G0W0@ωB97X-D3(BJ)//ωB97X-D3(BJ) run on gaseous RhCp(CO)2, name: dicarbonyl(cyclopentadienyl)rhodium (remark: not checked against measurements) finished: vertical ionization energy from occupied level 1 (counted from the HOMO, degenerate levels as one) = 7.6 eV, vertical ionization energy from occupied level 2 (counted from the HOMO, degenerate levels as one) = 8.5 eV, vertical ionization energy from occupied level 3 (counted from the HOMO, degenerate levels as one) = 9.6 eV, vertical ionization energy from occupied level 4 (counted from the HOMO, degenerate levels as one) = 9.7 eV, vertical ionization energy from occupied level 5 (counted from the HOMO, degenerate levels as one) = 10.2 eV, vertical ionization energy from occupied level 6 (counted from the HOMO, degenerate levels as one) = 10.6 eV
DFT-r2SCAN run on TaN (tantalum(III) nitride) (P-6m2, No. 187), free-standing (10-10) slab, 3.05 nm thick,, asymmetric slab of 24 atomic layers, Ta-terminated top surface, T = 300 K, transport along [0001], projected onto atomic spheres finished: proportion of the total ballistic conductance G_bal in atomic plane 1 from the top (a plane of tantalum) = 47.9 %, proportion of the total ballistic conductance G_bal in atomic plane 2 from the top (a plane of nitrogen) = 3.7 %, proportion of the total ballistic conductance G_bal in atomic plane 3 from the top (a plane of tantalum) = 5.4 %, proportion of the total ballistic conductance G_bal in atomic plane 4 from the top (a plane of nitrogen) = 0.7 %, proportion of the total ballistic conductance G_bal in atomic plane 5 from the top (a plane of tantalum) = 4.3 %, proportion of the total ballistic conductance G_bal in atomic plane 6 from the top (a plane of nitrogen) = 0.4 %
DFT-r2SCAN run on PtAl2 (platinum dialuminide) (Fm-3m, No. 225), vacancy-assisted Zn migration, on the Al sublattice, in a pair with one Al vacancy finished: QTAIM (Bader) net atomic charge of Zn at the saddle point = 0.37 e, local magnetic moment on Zn in the transition state = 0 μ_B, relaxation volume at the saddle point = -4.2 Å3, minimum Zn-Pt distance at the transition state = 2.57 Å, minimum Zn-Al distance at the transition state = 2.87 Å
B3LYP-D4/C-PCM run on first transition state in the aqueous cleavage of the Hf-O bond of Hf(OSiH3)2(OH)-OSiH3 (a cluster model of a silicate of Hf) by HCl, 3 further explicit waters, etchant at 1 mol/L, its parts already together, a path on which the metal first binds the new group; at this point: Hf-Cl forms finished: internuclear distance of the scissile Hf–O bond to the leaving group = 2.011 Å, magnitude of the imaginary wavenumber = 56 cm^-1, r(Hf–Cl, forming) = 3.326 Å, angle between the forming bond and the leaving-group bond = 78 °
r2SCAN with semicore states run on amorphous indium-zinc oxide (2:1 In:Zn), O atom (bonded to 3 In and 1 Zn at 2.09 to 2.20 Å), quenched, defect-free, sample ID 6 (remark: such values missed their lab check; a learned potential made the glass) finished: ¹⁷O quadrupolar coupling constant C_Q = 3.09 MHz
HISS run on interstitial C near the interface between nitrided SiO2 and the (11-20) face of 4H-SiC, in amorphous SiO2, 5.3 Å from interface 2, coordinated by 1 O and 1 Si in charge state +2 and by 1 O and 2 Si in charge state -1 (remark: one site in one model; includes a wider rearrangement of the stack; the same calculation in HSE06 missed its lab check) finished: ε(+2/0) − E_VBM, 4H-SiC = 0.40 eV
RPBE run on TiN (titanium(III) nitride), Ti vacancy paired with Ni at the Ti position, minimum-energy geometry along the jump path (remark: not checked against measurements) finished: algebraically smallest eigenvalue of P_ij, the elastic dipole tensor (positive if the crystal expands) = -6.6 eV, second-largest principal component of the elastic dipole tensor (positive if the defect expands the lattice) = -3.1 eV, largest principal value of the elastic dipole tensor (positive for lattice expansion) = -0.8 eV
r2SCAN+rVV10 run on one HF molecule on free-standing 1L 1H-MoS2 with a closest-spaced pair of S vacancies, one in the upper and one in the lower face, dissociatively chemisorbed (remark: one such state, which may not be the lowest) finished: centre-of-mass height above the mid-plane of the sheet = 1.20 Å, lateral distance of the center of mass from the defect center = 0.00 Å, Bader charge of the molecule's atoms together = -1.11 e, minimum distance between F of the molecule and Mo of the sheet = 2.20 Å, minimum distance between H of the molecule and Mo of the sheet = 2.01 Å, F-H distance between the molecule's formerly bonded atoms = 2.243 Å